First-principles data

Crystal, Symmetry, System, measured, Functional, Remark, ω_max(Γ) [cm^-1]
Sr₂TiFeO₆, P4/mmm, -, -, PET-OMat-S (machine-learned potential), without LO-TO splitting, 600
Li₂ZnOSe, P4/mmm, "ε_[100] = +1.2%, uniaxial", -, MACE-MPA-0 (machine-learned potential), without LO-TO splitting, 501
LiBiZr₂O₆, R3, -, -, MACE-MPA-0 (machine-learned potential), without LO-TO splitting, 726
CuAu-ordered GaAlN2, P-4m2, +4.5% shear strain between [110] and [001], -, DFT (PBEsol), without LO-TO splitting, 697
cristobalite-type GeO₂, P4₁2₁2, -, "GeO2 (rutile, P42/mnm): highest zone-centre phonon = 870 cm⁻¹ (B2g Raman)", DFT (PBEsol), without LO-TO splitting, 908
NaGe₂N₃, Cmc2₁, "-2.25% strain along the [010] axis, no transverse cell relaxation", -, DFT (PBE), without LO-TO splitting, 883
SnSSe, -, nanosheet, -, PET-OMAD-S (machine-learned potential), without LO-TO splitting, 321
NaCl-type SnSb, -, (001)-plane biaxial strain: +2.4%, -, r²SCAN+rVV10, without LO-TO splitting, 105
HfZr, P-6m2, "+2% biaxial strain in the (0001) plane, other dimensions held", -, DFT (LDA), without LO-TO splitting, 134
InGaAl2N4, P-42m, +0.5% biaxial strain in the (001) plane, -, DFT (PBEsol), without LO-TO splitting, 664
NbSiO₄, Cmmm, -, -, DFT (PBE), without LO-TO splitting, 843
LiAlS₂, P3m1, (0001)-plane biaxial strain: +1.5%, -, PET-OMat-S (machine-learned potential), without LO-TO splitting, 555